Within r2SCAN, a (321)-oriented Cr3Si-type Nb3Sb surface is found to have a surface energy γ of 2.13 J m-2.

Within PBEsol, LiY4AlSi2 [I4/mcm, no. 140] is found to have an E_f of -0.58 eV per atom.

Ag2ZnSiO4 [Pc, no. 7] was studied in the study of doping limits (r2SCAN, against HSE06's band edges), where its p-type doping limit above the VBM equals 0.85 eV, its E_CBM − E_pin for n-type doping equals 0.15 eV and its min(n-type doping limit below CBM, p-type doping limit above VBM) equals 0.15 eV.

Within r2SCAN, ordered Sr0.25Ca0.75O [Pm-3m, no. 221] is found to have an optical dielectric constant calculated with r2SCAN of 3.53.